DFT results

* rhombohedral ReLiO$_3$(11$\bar{2}$0) surface (R3c), 10.1 Å thick: PBEsol work function 4.68 eV
* monoclinic Al$_2$InN$_2$As (Cm): HSE06 density of states within about 0.4 eV of the Fermi level 0.036 states/eV per atom
* Ti2Sn3SSe9 (P1): HSE06+D3(BJ) (remark: doubtful: the average over energy may be far from the value at the Fermi level itself, and can even change the other way) density of states within about 0.4 eV of the Fermi level 0.085 states/eV per atom
* orthorhombic Cd$_2$Mg$_2$S$_3$Se (Cmmm), neutral vacancy on the S sublattice (next to 2 Cd and 4 Mg), 32-atom supercell: HSE06 calculated widest gap near the Fermi level 1.422 eV, calculated gap between filled and empty levels 1.422 eV